Computed values

Q: What does DFT-r2SCAN give for tricopper silicide in Pm-3m, cubic (without spin polarization)?
A: The E_f is -0.04 eV atom⁻¹.
As measured, Cu3Si (phase not stated) has a formation enthalpy of -13.6 kJ/mol.

Task: estimate the r2SCAN+U result for ZnFe3(P2O7)2 in P21/c.
Answer: E_f -2.19 eV atom⁻¹

Task: estimate the DFT-r2SCAN result for Mo2WN6 in P1, triclinic.
Answer: E_f -0.35 eV atom⁻¹

Task: estimate the DFT-r2SCAN result for Ni4Co2Si3 in Pnma, orthorhombic.
Answer: E_f -0.46 eV atom⁻¹

Q: What does r2SCAN+rVV10 give for SnPtIrSiSb in P1, triclinic?
A: The E_f is -0.55 eV atom⁻¹.

Q: What does DFT-r2SCAN give for Au8Pd3 in C2/m, monoclinic?
A: The E_f is -0.10 eV atom⁻¹.

Q: What does DFT-r2SCAN give for Nb6C in P-1, triclinic (without spin polarization)?
A: The E_f is -0.22 eV atom⁻¹.

Task: estimate the r2SCAN+rVV10 result for HfSe in R-3m, rhombohedral (without spin polarization).
Answer: E_f -0.94 eV atom⁻¹

Task: estimate the rev-vdW-DF2 result for Nb4AuNaBr4F24 in P-1, triclinic.
Answer: E_f -2.55 eV atom⁻¹

Task: estimate the DFT-PBEsol result for BeB2O4 in R-3, rhombohedral.
Answer: E_f -2.60 eV atom⁻¹

Task: estimate the DFT-r2SCAN result for ThCr2Si2-type Ru2BaAs2.
Answer: E_f -0.81 eV atom⁻¹

Task: estimate the r2SCAN+rVV10 result for SnMgSe in R-3m, rhombohedral.
Answer: E_f -0.73 eV atom⁻¹